First-principles data

Within PBE0, of the electrons alone, at long wavelengths, orthorhombic K2Cd2Si2O7 (C2221, no. 20) is found to have an optical anisotropy Δn of 0.037 and a refr. index of 1.636.